{"formula": "monoclinic ZrO2", "sg": "P21/c", "case": "La on Zr's site next to a vacancy of O, charge 0, spin 1/2, on the O site with 3 Zr at a mean 2.09 Å, about C1 symmetry, nucleus: Zr with 7 O at 2.04 to 2.29 Å, 3.46 Å from the atom with the most spin", "xc": "PBEsol on HSE06 geometries", "remark": "hardly checked against measurements for such a metal; the orbital term is left out, and may be large; the isotropic part lacks core polarization", "b(⁹¹Zr) (axial hf coupling, A∥ = a + 2b) [MHz]": -0.73}